First-principles data

Compound, Space group, lab value, Theory, Result
Zr5TaAl3C3, Cm, -, r²SCAN, density of states N(E) averaged over approximately EF ± 0.4 eV 0.406 states/eV per atom; highest Gamma-point phonon wavenumber of the calculated cell 630.0 1/cm; ΔE_mix vs. R3m Zr2AlC and R3m Ta2AlC -10.50 meV atom⁻¹
Mn3AgN, P-4m2, Mn3AgN (Pm-3m): ordered moment 3.1 μB (for Mn), HSE, density of states N(E) averaged over approximately EF ± 0.4 eV 0.328 states/eV per atom; maximum local spin moment 3.953 Bohr magnetons